Calculated properties

With DFT (r2SCAN), we obtain for Sr2Mn2OSe2F2 in No. 139 a volume of 18.0 Å³ per atom.